Calculated properties

With r2SCAN meta-GGA, we obtain for TaRh₃ in contact with Ga₂AsP (110) an energy per unit interface area of 0.55 J/m2. With r2SCAN meta-GGA, we obtain for VPt₂ in contact with InP (110) an energy per unit interface area of 0.64 J/m2. With r2SCAN meta-GGA, we obtain for Hf₂Ga in contact with O-terminated diamond (110) an energy per unit interface area of -4.62 J/m2. Calculations on Ni2In3 on 6H-SiC(0001) with r2SCAN meta-GGA yield an energy per unit interface area of 1.55 J/m2. With r2SCAN meta-GGA, we obtain for Ta2Co on β-Ga2O3(-201) an energy per unit interface area of -1.73 J/m2. Calculations on WIr on AlN(0001) with r2SCAN meta-GGA yield an energy per unit interface area of 2.71 J/m2. Calculations on BaSi in contact with AlGaN₂ (101̄0) with r2SCAN meta-GGA yield an energy per unit interface area of 1.00 J/m2. Calculations on Sc₃CoC₄ in contact with AlSb (110) with r2SCAN meta-GGA yield an energy per unit interface area of 0.26 J/m2. With r2SCAN meta-GGA, we obtain for YIr on AlN(000-1) an energy per unit interface area of 1.59 J/m2. With r2SCAN meta-GGA, we obtain for MgY in contact with AlGaN₂ (0001̄) an energy per unit interface area of -1.24 J/m2. Calculations on Ti₅Te₄ in contact with c-BN (001) with r2SCAN meta-GGA yield an energy per unit interface area of 3.29 J/m2. With r2SCAN meta-GGA, we obtain for Ti5Sn3 on c-BN(001) an energy per unit interface area of 2.60 J/m2. With r2SCAN meta-GGA, we obtain for Ni₂Si in contact with Si (111), with interfacial W an energy per unit interface area of 0.68 J/m2. Calculations on LaIr₅ in contact with ZnTe (110) with r2SCAN meta-GGA yield an energy per unit interface area of -0.34 J/m2. With r2SCAN meta-GGA, we obtain for Tb in contact with CdTe (110) an energy per unit interface area of -2.03 J/m2. Calculations on NbB2 on 3C-SiC(110) with r2SCAN meta-GGA yield an energy per unit interface area of 2.62 J/m2. With r2SCAN meta-GGA, we obtain for CoSn2 on GaAs(001) an energy per unit interface area of 0.65 J/m2. Calculations on ScAs in contact with AlGaSb₂ (110) with r2SCAN meta-GGA yield an energy per unit interface area of 1.05 J/m2. Calculations on ScAu in contact with Ge (111) with r2SCAN meta-GGA yield an energy per unit interface area of 0.01 J/m2. With r2SCAN meta-GGA, we obtain for PtSn on Si(110) an energy per unit interface area of 0.57 J/m2. With r2SCAN meta-GGA, we obtain for TiGe₂ in contact with 3C-SiC (110) an energy per unit interface area of 2.11 J/m2. Calculations on Mo5Si3 on diamond(001) with r2SCAN meta-GGA yield an energy per unit interface area of 4.27 J/m2. With r2SCAN meta-GGA, we obtain for ScRu in contact with In₂AsP (001) an energy per unit interface area of -0.83 J/m2. With r2SCAN meta-GGA, we obtain for NbRh₃ in contact with AlN (0001) an energy per unit interface area of 2.26 J/m2. With r2SCAN meta-GGA, we obtain for NbIr₃ in contact with AlGaN₂ (0001̄) an energy per unit interface area of 2.10 J/m2. Calculations on TaRu in contact with c-BN (001) with r2SCAN meta-GGA yield an energy per unit interface area of 3.47 J/m2. Calculations on YS in contact with BeTe (110) with r2SCAN meta-GGA yield an energy per unit interface area of -0.14 J/m2. Calculations on Pd₃Sn in contact with AlAs (110) with r2SCAN meta-GGA yield an energy per unit interface area of 0.56 J/m2. With r2SCAN meta-GGA, we obtain for YB12 on 4H-SiC(000-1) an energy per unit interface area of 1.53 J/m2. With r2SCAN meta-GGA, we obtain for PtZn in contact with AlN (0001) an energy per unit interface area of 1.83 J/m2. Calculations on Nb₃In in contact with AlGaN₂ (101̄0) with r2SCAN meta-GGA yield an energy per unit interface area of 0.81 J/m2. Calculations on ScNi₂Ga in contact with 6H-SiC (0001) with r2SCAN meta-GGA yield an energy per unit interface area of 1.15 J/m2.